Simulation summary

Compound, Space group, Theory, Result
CrNb2S6, #12, r²SCAN+rVV10, magnetic moment 0.3 Bohr magnetons per atom
Sc2Ni3Cu, #194, r2SCAN, main component V_zz of the EFG tensor at Sc 0.03 ×10²¹ V/m²; main component V_zz of the EFG tensor at Ni -3.44 ×10²¹ V/m²; EFG asymmetry parameter η at the Ni site 0.11; absolute value of the nuclear quadrupole coupling constant of nickel 13.5 MHz; Ni NQR frequency ν_NQR (highest line) 6.74 MHz; main component V_zz of the EFG tensor at Cu -3.62 ×10²¹ V/m²
NiPdCuAu, I-4m2, r2SCAN, E_form 0.0 eV per atom
V3O4F2, Pmn21, r²SCAN+U, conduction-band effective mass 6.70 m_e